We ran DFT-PBEsol on tetragonal Y2SbSe in P4/mmm and found that its density of states within about 0.2 eV of the Fermi level is 0.355 states/eV per atom, its mean Fermi velocity is 7.136 10⁵ m/s, its shear modulus (Hill average) is 42.79 GPa, its Young's modulus (Hill average) is 107.7 GPa, its elastic constant C11 is 126.2 GPa and its elastic constant C12 is 74.87 GPa.